Simulation summary

According to DFT-PBEsol, Ti4Mo in R-3m has an atomic volume of 16.2 Å³/atom. At the PET-OMat-S (machine-learned potential) level, BaAuAgSnGe in C2 shows a highest Gamma-point phonon wavenumber of the calculated cell of 164.2 cm-1. At the DFT (LDA) level, Sn2STe in R-3m (at 2 GPa) (remark: without LO-TO splitting) shows an ω<sub>max</sub>(Γ) of 170 cm-1. According to PET-MAD-S 1.6 (machine-learned potential), SrPtGe3 in I4mm (+1.2% uniaxial strain along [001]) (remark: without LO-TO splitting) has an ω<sub>max</sub>(Γ) of 213 cm-1. According to PET-OMAD-S (machine-learned potential), Ca2BaTe3 in P-3m1 has a G<sub>Hill</sub> of 21.29 GPa, a Young's modulus (Voigt–Reuss–Hill average) of 53.18 GPa, a c<sub>11</sub> of 62.10 GPa, a c<sub>12</sub> of 18.95 GPa, a c<sub>13</sub> of 24.81 GPa and a c<sub>33</sub> of 56.48 GPa. At the PET-OMat-S (machine-learned potential) level, Hf<sub>2</sub>N<sub>2</sub>Se in P6<sub>3</sub>/mmc (+1.5% biaxial strain in the (0001) plane) (remark: without LO-TO splitting) shows an ω<sub>max</sub>(Γ) of 661 cm-1. According to MS2, Cu2ZnSnSe3S in Cm (remark: doubtful: it includes the strain energy of another functional's geometry) has an E<sub>f</sub> of -0.36 eV/atom. According to DFT-r2SCAN, Hf<sub>2</sub>In<sub>2</sub>N in R-3m (at 12 GPa) (remark: without LO-TO splitting) has an ω<sub>max</sub>(Γ) of 582 cm-1.